Computed values

We ran HSE06 + spin-orbit coupling on ZnₓCd₁₋ₓSe (x = 0.375)/MgSe₁₋ₓTeₓ (x = 0.25), (001) orientation, at the in-plane lattice constant of MgSe₀.₇₅Te₀.₂₅ and found that its conduction band lineup (MgSe₀.₇₅Te₀.₂₅ measured from Zn₀.₃₇₅Cd₀.₆₂₅Se) is 1.08 eV, its valence band lineup (Zn₀.₃₇₅Cd₀.₆₂₅Se measured from MgSe₀.₇₅Te₀.₂₅) is 0.329 eV, its calculated bandgap of Zn₀.₃₇₅Cd₀.₆₂₅Se is 1.53 eV and its calculated bandgap of MgSe₀.₇₅Te₀.₂₅ is 2.94 eV. When GaSb/InₓAl₁₋ₓP (x = 0.5625), (001) orientation, at the in-plane lattice constant of InAs₀.₀₆₂₅P₀.₉₃₇₅ is calculated with HSE06 + spin-orbit coupling, the conduction band lineup (In₀.₅₆₂₅Al₀.₄₃₇₅P measured from GaSb) is -0.190 eV, the valence band lineup (GaSb measured from In₀.₅₆₂₅Al₀.₄₃₇₅P) is 1.35 eV, the calculated bandgap of GaSb is 0.658 eV and the calculated bandgap of In₀.₅₆₂₅Al₀.₄₃₇₅P is 1.81 eV. When InₓGa₁₋ₓSb (x = 0.3125)/In₀.₂₅Al₀.₇₅As₀.₄₃₇₅Sb₀.₅₆₂₅, (001) orientation, at the in-plane lattice constant of In₀.₁₂₅Al₀.₈₇₅Sb is calculated with HSE06 + spin-orbit coupling, the conduction band lineup (In₀.₂₅Al₀.₇₅As₀.₄₃₇₅Sb₀.₅₆₂₅ measured from In₀.₃₁₂₅Ga₀.₆₈₇₅Sb) is 0.421 eV, the valence band lineup (In₀.₃₁₂₅Ga₀.₆₈₇₅Sb measured from In₀.₂₅Al₀.₇₅As₀.₄₃₇₅Sb₀.₅₆₂₅) is 0.472 eV, the calculated bandgap of In₀.₃₁₂₅Ga₀.₆₈₇₅Sb is 0.299 eV and the calculated bandgap of In₀.₂₅Al₀.₇₅As₀.₄₃₇₅Sb₀.₅₆₂₅ is 1.19 eV. When In0.4375Ga0.5625Sb/AlAs0.25Sb0.75 on In0.25Al0.75Sb(001) is calculated with HSE06 + spin-orbit coupling, the conduction band lineup (AlAs₀.₂₅Sb₀.₇₅ measured from In₀.₄₃₇₅Ga₀.₅₆₂₅Sb) is 0.425 eV, the valence band lineup (In₀.₄₃₇₅Ga₀.₅₆₂₅Sb measured from AlAs₀.₂₅Sb₀.₇₅) is 0.445 eV, the calculated bandgap of In₀.₄₃₇₅Ga₀.₅₆₂₅Sb is 0.256 eV and the calculated bandgap of AlAs₀.₂₅Sb₀.₇₅ is 1.13 eV. We ran HSE06 + spin-orbit coupling on ZnₓCd₁₋ₓSe (x = 0.25)/MgSe₁₋ₓTeₓ (x = 0.5), (001) orientation, at the in-plane lattice constant of GaSb and found that its conduction band lineup (MgSe₀.₅Te₀.₅ measured from Zn₀.₂₅Cd₀.₇₅Se) is 1.34 eV, its valence band lineup (Zn₀.₂₅Cd₀.₇₅Se measured from MgSe₀.₅Te₀.₅) is 0.0855 eV, its calculated bandgap of Zn₀.₂₅Cd₀.₇₅Se is 1.45 eV and its calculated bandgap of MgSe₀.₅Te₀.₅ is 2.87 eV. We ran a dielectric-dependent hybrid + spin-orbit coupling on LaYO₃/BaZrO₃, (001) orientation, at the in-plane lattice constant of LaYO₃ (remark: this method failed a lab check: barrier for electrons) and found that its conduction band lineup (BaZrO₃ measured from LaYO₃) is -1.92 eV. When In₀.₆₂₅Al₀.₁₈₇₅Ga₀.₁₈₇₅As/AlAs₁₋ₓSbₓ (x = 0.375), (001) orientation, at the in-plane lattice constant of InP is calculated with HSE06 + spin-orbit coupling, the conduction band lineup (AlAs₀.₆₂₅Sb₀.₃₇₅ measured from In₀.₆₂₅Al₀.₁₈₇₅Ga₀.₁₈₇₅As) is 0.679 eV, the valence band lineup (In₀.₆₂₅Al₀.₁₈₇₅Ga₀.₁₈₇₅As measured from AlAs₀.₆₂₅Sb₀.₃₇₅) is -0.0131 eV, the calculated bandgap of In₀.₆₂₅Al₀.₁₈₇₅Ga₀.₁₈₇₅As is 0.856 eV and the calculated bandgap of AlAs₀.₆₂₅Sb₀.₃₇₅ is 1.52 eV. When InAs/In₀.₁₈₇₅Al₀.₆₂₅Ga₀.₁₈₇₅As₀.₄₃₇₅Sb₀.₅₆₂₅, (001) orientation, at the in-plane lattice constant of InP is calculated with HSE06 + spin-orbit coupling, the conduction band lineup (In₀.₁₈₇₅Al₀.₆₂₅Ga₀.₁₈₇₅As₀.₄₃₇₅Sb₀.₅₆₂₅ measured from InAs) is 1.18 eV, the valence band lineup (InAs measured from In₀.₁₈₇₅Al₀.₆₂₅Ga₀.₁₈₇₅As₀.₄₃₇₅Sb₀.₅₆₂₅) is -0.120 eV, the calculated bandgap of InAs is 0.319 eV and the calculated bandgap of In₀.₁₈₇₅Al₀.₆₂₅Ga₀.₁₈₇₅As₀.₄₃₇₅Sb₀.₅₆₂₅ is 1.38 eV. When β-Al₀.₂₅In₀.₅Ga₁.₂₅O₃/β-AlₓIn₁₋ₓGaO₃ (x = 0.5), (010) orientation, at the in-plane lattice constant of β-Ga₂O₃ is calculated with a dielectric-dependent hybrid + spin-orbit coupling, the conduction band lineup (β-Al₀.₅In₀.₅GaO₃ measured from β-Al₀.₂₅In₀.₅Ga₁.₂₅O₃) is 0.172 eV, the calculated bandgap of β-Al₀.₂₅In₀.₅Ga₁.₂₅O₃ is 4.58 eV and the calculated bandgap of β-Al₀.₅In₀.₅GaO₃ is 4.69 eV. We ran HSE06 + spin-orbit coupling on Ge₁₋ₓSnₓ (x = 0.0625)/Si₁₋ₓGeₓ (x = 0.46875), (001) orientation, at the in-plane lattice constant of Si₀.₇₅Ge₀.₂₅ and found that its conduction band lineup (Si₀.₅₃₁₂₅Ge₀.₄₆₈₇₅ measured from Ge₀.₉₃₇₅Sn₀.₀₆₂₅) is -0.184 eV, its valence band lineup (Ge₀.₉₃₇₅Sn₀.₀₆₂₅ measured from Si₀.₅₃₁₂₅Ge₀.₄₆₈₇₅) is 0.703 eV, its calculated bandgap of Ge₀.₉₃₇₅Sn₀.₀₆₂₅ is 0.401 eV and its calculated bandgap of Si₀.₅₃₁₂₅Ge₀.₄₆₈₇₅ is 0.920 eV. When In₀.₁₂₅Ga₀.₈₇₅As₀.₁₈₇₅Sb₀.₈₁₂₅/AlSb, (001) orientation, at the in-plane lattice constant of GaSb is calculated with HSE06 + spin-orbit coupling, the conduction band lineup (AlSb measured from In₀.₁₂₅Ga₀.₈₇₅As₀.₁₈₇₅Sb₀.₈₁₂₅) is 0.733 eV, the valence band lineup (In₀.₁₂₅Ga₀.₈₇₅As₀.₁₈₇₅Sb₀.₈₁₂₅ measured from AlSb) is 0.368 eV, the calculated bandgap of In₀.₁₂₅Ga₀.₈₇₅As₀.₁₈₇₅Sb₀.₈₁₂₅ is 0.355 eV and the calculated bandgap of AlSb is 1.46 eV. We ran a dielectric-dependent hybrid + spin-orbit coupling on β-AlₓIn₁₋ₓGaO₃ (x = 0.75)/β-(AlₓIn₁₋ₓ)₂O₃ (x = 0.75), (2̄01) orientation, at the in-plane lattice constant of β-Al₀.₇₅In₀.₂₅GaO₃ and found that its conduction band lineup (β-Al₁.₅In₀.₅O₃ measured from β-Al₀.₇₅In₀.₂₅GaO₃) is 0.493 eV, its calculated bandgap of β-Al₀.₇₅In₀.₂₅GaO₃ is 5.52 eV and its calculated bandgap of β-Al₁.₅In₀.₅O₃ is 6.11 eV. Measurements on the interface of Ge with ZnSe find a conduction band offset of 0.51 eV (ZnSe's edge is the higher, average of several measurements, amorphous and crystalline Ge, photoemission). When Ge/ZnSe, (110) orientation, at the in-plane lattice constant of GaAs is calculated with HSE06 + spin-orbit coupling (remark: this method failed a lab check: barrier for electrons), the conduction band lineup (ZnSe measured from Ge) is 0.0523 eV. When LaₓY₁₋ₓScO₃ (x = 0.5)/SrSnO₃, (001) orientation, at the in-plane lattice constant of Sr₀.₅Pb₀.₅HfO₃ is calculated with a dielectric-dependent hybrid + spin-orbit coupling (remark: this method failed a lab check: barrier for electrons), the conduction band lineup (SrSnO₃ measured from La₀.₅Y₀.₅ScO₃) is -2.71 eV. We ran HSE06 + spin-orbit coupling on InₓGa₁₋ₓAs (x = 0.625)/In₀.₁₈₇₅Al₀.₆₈₇₅Ga₀.₁₂₅As₀.₅₆₂₅Sb₀.₄₃₇₅, (001) orientation, at the in-plane lattice constant of InP and found that its conduction band lineup (In₀.₁₈₇₅Al₀.₆₈₇₅Ga₀.₁₂₅As₀.₅₆₂₅Sb₀.₄₃₇₅ measured from In₀.₆₂₅Ga₀.₃₇₅As) is 1.07 eV, its valence band lineup (In₀.₆₂₅Ga₀.₃₇₅As measured from In₀.₁₈₇₅Al₀.₆₈₇₅Ga₀.₁₂₅As₀.₅₆₂₅Sb₀.₄₃₇₅) is -0.0757 eV, its calculated bandgap of In₀.₆₂₅Ga₀.₃₇₅As is 0.536 eV and its calculated bandgap of In₀.₁₈₇₅Al₀.₆₈₇₅Ga₀.₁₂₅As₀.₅₆₂₅Sb₀.₄₃₇₅ is 1.53 eV. We ran a dielectric-dependent hybrid + spin-orbit coupling on NaₓAg₁₋ₓTaO₃ (x = 0.5)/PbTiO₃, (001) orientation, at the in-plane lattice constant of KTaO₃ (remark: this method failed a lab check: barrier for electrons) and found that its conduction band lineup (PbTiO₃ measured from Na₀.₅Ag₀.₅TaO₃) is -0.410 eV.